Computed values

Calculations on a (1 0 -2)-oriented Ge3AsTe6 surface (P21/m, no. 11) with r2SCAN+D4 yield a surface energy of 0.21 J/m2.

Calculations on a (10-10)-oriented Laves phase Mg2Cu3Si surface with DFT (r2SCAN) yield a surface energy of 1.33 J/m2.

Calculations on the (110) surface of Mn2Co3Al (Cmmm) with RPBE yield a surface energy of 2.35 J/m2.

Calculations on a (1 1 1)-oriented Y15RuAu16 surface (Fm-3m, no. 225) with DFT (r2SCAN) yield a surface energy of 0.93 J/m2.

Calculations on a (1 1 1)-oriented CsHgSbSe3 surface (Cmc21, no. 36) with r2SCAN+rVV10 yield a surface energy of 0.33 J/m2.

With DFT (r2SCAN), we obtain for the (010) surface of LiBi3Si2O9 (P21/c) a surface energy of 0.49 J/m2.

With DFT (r2SCAN), we obtain for a (2 2 1)-oriented L21 Co2ZrAl surface a surface energy of 2.49 J/m2.

Calculations on a (0 0 1)-oriented TiPdAu2 surface (Pmmn, no. 59) with DFT (r2SCAN) yield a surface energy of 1.40 J/m2.

Calculations on a (2 1 0)-oriented TiW3 surface (Fm-3m, no. 225) with DFT (r2SCAN) yield a surface energy of 3.37 J/m2.

Calculations on the (310) surface of Sc2Co5B4 (Pbam) with DFT (r2SCAN) yield a surface energy of 2.26 J/m2.

With DFT (r2SCAN), we obtain for a (20-25)-oriented Pt5Cu3 surface (R-3m, no. 166) a surface energy of 1.96 J/m2.

Calculations on a (10-11)-oriented Mn3Al9Si surface (P63/mmc, no. 194) with DFT (r2SCAN) yield a surface energy of 1.51 J/m2.